At the r2SCAN with spin–orbit coupling level, hole carriers in BaAu2(SO4)4 in C2/m, #12 (remark: The holes are so heavy that they may hop rather than move in bands, which the calculation assumes) shows a S at carrier concentration 1e+18 cm⁻³ and T = 600 K of 793 uV/K, a S at carrier concentration 1e+19 cm⁻³ and T = 600 K of 594 uV/K, a S at carrier concentration 1e+20 cm⁻³ and T = 600 K of 395 uV/K and a S at carrier concentration 1e+21 cm⁻³ and T = 600 K of 190 uV/K.